{"formula": "reactant complex of the gas-phase abstraction Rh(MeCp)(chd) + Br → Rh(cyclo[C(CH2)CHCHCHCH])(chd) + HBr", "case": "doublet; chd: 1,3-cyclohexadiene", "xc": "PBE0-D3(BJ)//ωB97X-D3(BJ)", "remark": "not checked against measurements", "relative enthalpy ΔH at 298 K (isolated reactants taken as zero) [kJ/mol]": -105.2}
{"formula": "amorphous InZnO_x (In/Zn = 1/1)", "case": "O atom (of those within 4 Å) whose 1s level changes most at an O vacancy (charge +2)", "xc": "HSE06 on r2SCAN geometries", "remark": "such values missed their lab check; a learned potential made the glass; some sites aren't minima in HSE06; some sites include a lasting rearrangement of the glass", "mean magnitude of the ¹⁷O quadrupolar coupling constant C_Q over the 8 sites coordinated by 3 In and 1 Zn [MHz]": 2.55, "mean magnitude of the ¹⁷O quadrupolar coupling constant C_Q over the 6 sites coordinated by 1 In and 3 Zn [MHz]": 2.94}
{"formula": "α-cristobalite SiO2(101) slab bearing 4.9 single silanols (≡Si-OH) per square nanometer of surface", "case": "band of the antisymmetric C-H stretch of CH3 bonded to C (12 modes per cell) at the reacting site after the step O-H* + Hf(OiPr)4 → O-Hf(OiPr)3* + iPrOH, A_cell = 1.6 nm²", "xc": "r2SCAN+rVV10", "remark": "not checked against measurements; the product may have lower forms", "out-of-plane IR intensity per cell [km/mol]": 71}
{"formula": "the gas-phase ligand exchange W(CH3)F5 + Al(CH3)3 → W(CH3)2F4 + Al(CH3)2F", "xc": "transition-state theory with Eckart tunneling on PBE0-D3(BJ)//ωB97X-D3(BJ) (ωB97X-V for some structures)", "remark": "not checked against measurements; in ωB97M-V at 300 °C it's limited by collisions, so only an upper bound; overstated, as the saddle lies below the reactants", "log₁₀[k∞(100 °C)/(cm³ molec⁻¹ s⁻¹)]": -9.5, "log₁₀[k∞(200 °C)/(cm³ molec⁻¹ s⁻¹)]": -9.5, "log₁₀[k∞(300 °C)/(cm³ molec⁻¹ s⁻¹)]": -9.5, "log₁₀[k∞(400 °C)/(cm³ molec⁻¹ s⁻¹)]": -9.8}
{"formula": "the aqueous oxidation of the Si-Si bond of SiH2(OH)-SiH3 (a cluster model of silicon) by H2O2 with F⁻", "case": "3 further explicit waters, etchant at 1 mol/L, its parts already together, multistep oxidation", "xc": "LC-ωPBE-D3(BJ)/SMD//B3LYP-D4", "remark": "this method missed its lab check", "G_rel of the reactant complex (RC) at 25 °C, with the infinitely separated reactants set to zero [kJ/mol]": 12.0, "ΔG for forming the first intermediate, an adduct, from the separate reactants at 25 °C [kJ/mol]": 42.1, "G(TS2, 2 H transfers) − G(separated reactants) at 25 °C [kJ/mol]": 50.0, "ΔG(separated reactants → adduct Int2) at 25 °C [kJ/mol]": 38.1, "relative free energy of the third TS with respect to the separated reactants, Si-O forms, Si-Si breaks, O-O breaks and H transfers, 25 °C [kJ/mol]": 80.5, "ΔGPC relative to isolated reactants (T = 25 °C) [kJ/mol]": -511.4}
{"formula": "TaC", "sg": "Fm-3m", "case": "randomly placed Cu atoms on Ta sites, 2.9 per 100 lattice sites, or 6% of the Ta sites", "xc": "r2SCAN on PBEsol geometries", "rough proportion of the projected density of states (PDOS) at the Fermi energy due to tantalum [%]": 78, "rough proportion of the projected density of states (PDOS) at the Fermi energy due to carbon [%]": 18, "rough proportion of the projected density of states (PDOS) at the Fermi energy due to copper [%]": 4}
{"formula": "the reactant complex of the gas-phase ligand exchange SiH(CH3)2(N(CH3)2) + AlH3 → SiH2(CH3)(N(CH3)2) + AlH2(CH3)", "case": "singlet", "xc": "PBE0-D3(BJ)//ωB97X-D3(BJ)", "remark": "not checked against measurements", "relative enthalpy ΔH at 298 K (isolated reactants taken as zero) [kJ/mol]": -125.1}
{"formula": "HfZrO4", "sg": "Pc", "case": "nitrogen substituting for oxygen next to aluminum substituting for zirconium (N_O–Al_Zr), polar orthorhombic phase, Hf and Zr in alternate (001) planes, charge -1, spin 1/2, on the O site with 1 Hf and 2 Zr at a mean 2.11 Å, about C1 symmetry, nucleus: Zr with 6 O at 2.02 to 2.35 Å and 1 N at 2.25 Å, 2.25 Å from the atom with the most spin", "xc": "HSE06 hybrid DFT", "remark": "the isotropic part lacks core polarization", "⁹¹Zr anisotropic hyperfine coupling constant b (A∥ = a + 2b) [MHz]": -0.74}
{"formula": "O interstitial in 3:1:2 (In:Ga:Zn) amorphous In-Ga-Zn oxide", "case": "averaged across sites", "xc": "HSE06 hybrid DFT", "remark": "a learned potential made the glass; not checked against measurements; it may sooner change its charge at some sites; a lower hop is often missed; the sites that gave a value needn't be typical", "lowest single-hop barrier (charge -2, the spare oxide ion moves on) [eV]": 0.64}
{"formula": "amorphous GaZnO_x (Ga/Zn = 2/1)", "case": "Ga atom (bonded to 4 O; 3.99 Å from the defect) at an O vacancy holding one H (charge +1; as H on metal; the missing O was bonded to 2 Ga and 1 Zn; nearest metals Ga at 1.7 Å, Zn at 3.0 Å, Ga at 3.0 Å, Ga at 3.2 Å and Ga at 3.5 Å)", "xc": "r2SCAN meta-GGA", "remark": "not checked against measurements; a learned potential made the glass; includes a lasting rearrangement of the glass; without the cell's charged background, about 0.2 eV higher per unit of positive charge; with the core hole its sign may differ", "Ga 1s binding energy shift in the initial-state approximation, relative to the Ga mean in the pristine film [eV]": 0.11, "defect-induced initial-state shift in the Ga 1s binding energy of the same atom [eV]": 0.17}
{"formula": "amorphous phase of In-Ga-Zn-O with 5:1:6 cation stoichiometry", "case": "O atom (bonded to 2 In and 2 Zn; 3.12 Å from the defect) at an O vacancy with one H 2.0 Å away (charge -1; as H on metal; the missing O was bonded to 1 In, 1 Ga and 1 Zn; the metals nearest to the vacant site are Zn at 1.6 Å, Ga at 1.7 Å, In at 2.3 Å, Zn at 3.4 Å and In at 3.4 Å)", "xc": "LAK on r2SCAN geometries", "remark": "such values missed their lab check; a learned potential made the glass; it may ionize in a larger cell; metals trap two of the electrons, and in HSE06 such forms are almost never as stable as charge +1", "¹⁷O quadrupole coupling constant (C_Q) [MHz]": 2.95}
{"formula": "bare Mo(110)", "case": "band of the antisymmetric Si-C stretch of CH3 bonded to Mo and Si (one mode per cell) at the reacting site before the step Cl* + SiMe3* → SiMe3Cl (earlier: SiMe3Cl dissociates at its bond to Cl), 1.1 nm² cell", "xc": "GGA-PBEsol", "mean internuclear distance r of the bonds taking part in the stretch [Å]": 1.918}
{"formula": "w-AlN", "case": "titanium substituting for aluminum next to hafnium substituting for aluminum (Ti_Al–Hf_Al), ground-state configuration in each charge state", "xc": "r2SCAN meta-GGA", "remark": "the spin is unsure; not checked against measurements", "relaxation volume in charge state -1 with the Fermi level at the valence band maximum [Å³]": 15.9, "relaxation volume (charge state -1, electron reservoir at the CBM) [Å³]": 9.2, "∂E^f/∂ε_biax, (001) plane, tensile ε > 0, q = -1, EF = VBM [meV/%]": -433, "strain sensitivity of the defect formation energy under [100] uniaxial tensile stress, signed minimum over orientations (q = -1, Fermi level at VBM) [meV/%]": -180, "formation energy change per unit tensile strain under [100] uniaxial stress, highest value over orientations, q = -1, EF at the valence band maximum [meV/%]": -113}
{"formula": "c-BN", "case": "magnesium substituting for boron next to carbon substituting for boron (Mg_B–C_B), charge -1, spin 1/2, about C1 symmetry, nucleus: B with 4 N at 1.54 to 1.57 Å, 2.31 Å from the atom with the most spin", "xc": "PBEsol on HSE06 geometries", "remark": "this charge is never the stable one", "¹¹B Fermi contact term A_iso [MHz]": 11.9, "b(¹¹B) (A∥ = a + 2b) [MHz]": 0.92, "nuclear quadrupole coupling constant of ¹¹B [MHz]": 0.32, "atomic spin population (Voronoi partitioning) [electrons]": 0.022}
{"formula": "a 4-atom Mn cluster on bare WC(0001), ending in W", "case": "lowest heaped or upright form", "xc": "r2SCAN+rVV10", "minimum Mn-Mn interatomic distance in the cluster [Å]": 2.64, "shortest bond length to surface W [Å]": 2.72, "sum of the Bader charges of the cluster atoms [e]": 0.49, "μ_spin(cluster), Hirshfeld [Bohr magnetons]": 8.7, "cluster adhesion energy referenced to the unrelaxed gas-phase cluster in its supported shape (positive means bound) [eV]": 8.01}
{"formula": "gas-phase reaction Rh[MeC(NMe)2](CO)2 + CH3 → Rh(CH3NC(CH2)NCH3)(CO)2 + CH4", "case": "Me-amd: N,N'-dimethylacetamidinate", "xc": "ωB97X-D3(BJ)", "molar reaction entropy ΔrS at T = 298 K and p = 1 bar [J/(mol K)]": -11.1, "zero-point vibrational energy contribution to the heat of reaction [kJ/mol]": 4.1}
{"formula": "rutile SnO2", "sg": "P42/mnm", "case": "Sc on Sn's site, charge 0, spin 1/2, about Cs symmetry, nucleus: Sn with 6 O at 2.05 to 2.07 Å, 4.84 Å from the atom with the most spin, mean of 2 alike", "xc": "PBEsol on HSE06 geometries", "remark": "the isotropic part lacks core polarization", "isotropic component of the tin-119 hyperfine tensor [MHz]": 27.9, "¹¹⁹Sn dipolar hyperfine coupling T (A∥ = a_iso + 2T) [MHz]": -0.21}
{"formula": "diamond (C)", "case": "hydrogen interstitial next to beryllium on a lattice site (H_i–Be_C), spin state with total moment 1 μB for defect charge 0 and 0 μB for defect charge -1", "xc": "HSE06 hybrid DFT", "remark": "the carrier changes its orbital on the way; such barriers missed their lab check, and real ones can be far lower", "Marcus activation energy for hole capture by the defect in charge state -1 [eV]": 0.20}
{"formula": "Zn_Zr in ZrSi2(021) (Si-terminated, site depth 1.1 Å)", "case": "c shortest, b longest axis, Zn relaxes away from the substitutional position", "xc": "rev-vdW-DF2", "perpendicular height of zinc measured from the outermost atoms of the clean surface [Å]": 0.05, "Zn off-centering distance [Å]": 1.39, "shortest d(Zn–Si) [Å]": 2.39, "net Bader charge of Zn [e]": 0.19, "maximum host-atom displacement [Å]": 0.24}
{"formula": "[Ru(SO4)2(OH)(H2O)3]2- (solvent: water)", "case": "octahedral, doublet, ligand bound by 2 sulfuryl O; ligand, in any protonation state: sulfate", "xc": "B3LYP-D4/C-PCM with no outer waters", "shortest bond length from Ru to the ligand's sulfuryl O [Å]": 2.050, "longest bond length from Ru to the ligand's sulfuryl O [Å]": 2.091, "Ru–O(hydroxo) bond length [Å]": 1.936, "shortest Ru–Ow bond distance [Å]": 2.092, "longest Ru–OH2 bond length [Å]": 2.130}
{"formula": "GaF3(01-12) at its fivefold site", "case": "reaction Ga* + 3 F* + 2 CF3COOH(g) → Ga vacancy + GaF(CF3COO)2(g) + 2 HF(g) at a top Ga atom (originally bonded to 5 F), 2.01 nm² cell", "xc": "ωB97M-V//r2SCAN+rVV10", "remark": "r2SCAN+rVV10 missed its lab check on which materials etch", "overall reaction energy per removed atom [eV]": 4.17}
{"formula": "gaseous ZnH(OMe)", "case": "name: hydrido(methoxo)zinc", "xc": "binary-encounter-Bethe (BEB) theory on Hartree-Fock orbitals with an ωB97M-V threshold", "remark": "this method missed its lab check", "peak total electron-impact ionisation cross-section [Å²]": 7.69}
{"formula": "m-HfO2(-111) fluorinated to 18.3 F per nm²", "case": "ligand transfer F* + AlCl2(CH3) → Cl* + AlFCl(CH3), which hands Cl to a top Hf atom (originally bonded to 5 F and 3 O), A = 1.31 nm² per surface cell", "xc": "r2SCAN+rVV10", "remark": "this method missed its lab check on barriers; a higher saddle may lie on the way; a lower path may exist; a more strongly bound state lies off this path; other bonds change too; the barrier may be largely the molecule's release from another site; the starting site has a lower form; the surface is metastable, as it has a lower form", "Ea,overall (largest rise from any state to a later one, incl. desorption) [eV]": 1.91}
{"formula": "Mo3Si", "sg": "Pm-3n", "case": "tungsten substituting for molybdenum (W_Mo)", "xc": "optB86b-vdW on r2SCAN geometries", "remark": "not checked against measurements", "dissolution energy of W with elemental bulk W and Mo as reference states [eV]": 0.34}
{"formula": "gaseous PH2I", "case": "name: iodophosphine", "xc": "binary-encounter-Bethe (BEB) theory on G0W0 levels//ωB97X-D3(BJ)", "remark": "not checked against measurements", "10 eV total electron ionisation (EI) cross-section [Å²]": 0.122, "12 eV total electron ionisation (EI) cross-section [Å²]": 1.10, "15 eV total electron ionisation (EI) cross-section [Å²]": 2.93, "20 eV total electron ionisation (EI) cross-section [Å²]": 5.56, "30 eV total electron ionisation (EI) cross-section [Å²]": 8.65, "50 eV total electron ionisation (EI) cross-section [Å²]": 10.3}
{"formula": "free-standing (100) film of 6 cation layers cut from body-centred tetragonal (P42/mnm) ZnO", "case": "hkl for a 5.5 × 5.5 × 3.3 Å cell, 2×1 in-plane cell, +4 H2O per face per 36 Å²", "xc": "r2SCAN+rVV10", "remark": "the same calculation in HSE06 missed its lab check; some molecules are loosely bound and turn easily; sensitive to the arrangement of H; the k-mesh can miss a band edge", "mean bulk-based ionization potential (IP) of the top and bottom surfaces [eV]": 5.84}
{"formula": "amorphous InZnO_x (In/Zn = 5/1)", "case": "O atom (bonded to 4 In and 1 Zn; 3.44 Å from the defect) at an O vacancy holding one H (charge +1; as H on metal; the missing O was bonded to 2 In and 1 Zn; nearest metals Zn at 1.9 Å, In at 2.2 Å, In at 2.5 Å, Zn at 3.2 Å and In at 3.2 Å)", "xc": "HSE06 on r2SCAN geometries", "remark": "such values missed their lab check; a learned potential made the glass", "¹⁷O quadrupole coupling constant (C_Q) [MHz]": -2.54}
{"formula": "Nd-substituted AlN in the rocksalt structure (Nd cation-site fraction 4.17%)", "case": "stress-free, Al46Nd2N48 SQS supercell, one configuration", "xc": "r2SCAN+rVV10", "V/N_cation [Å³]": 17.31}
{"formula": "Sn_4 on clean ZrN(100)", "case": "unreacted with the surface", "xc": "GGA-PBEsol", "remark": "the same calculation in r2SCAN+rVV10 missed its lab check", "E(heaped or upright) − E(flat-lying) [eV]": 0.39}
{"formula": "reactant complex of the gas-phase protolysis Co(Me-amd)2 + HCl → Co(Me-amd)Cl + HMe-amd", "case": "quartet; HMe-amd: N,N'-dimethylacetamidine, Me-amd: N,N'-dimethylacetamidinate", "xc": "ωB97X-D3(BJ)", "H–N distance (bond formed in the reaction) [Å]": 1.60, "hydrogen-nitrogen bond order from Mayer analysis for the bond that the reaction forms": 0.12}
{"formula": "freestanding ZrO2 membrane with (111) faces and 6 cation layers, derived from the polar oIII polymorph (Pca2_1)", "case": "polar axis c, with 1 × (OH⁻ added on the positive face and H⁺ added on the negative face), doped with 1 Ti for Zr per 46 Å² cell, dopants in the outermost cation layer at the polarization's positive face", "xc": "PBEsol on r2SCAN+rVV10 geometries", "remark": "the same calculation in r2SCAN+rVV10 missed its lab check", "segregation energy ΔE_seg with respect to the slab's middle layers (negative values favour segregation) [eV per Ti]": -0.325}
{"formula": "DD process e⁻ + Co(CO)2(NO)(NC5H5) → Co(CO)2(NO)⁻ + NC5H5⁺ + e⁻ in the gas phase", "case": "py: pyridine", "xc": "B2GP-PLYP-D3(BJ)//ωB97X-D3(BJ)", "remark": "not checked against measurements", "thermodynamic energy threshold E_thr at 0 K [eV]": 8.68}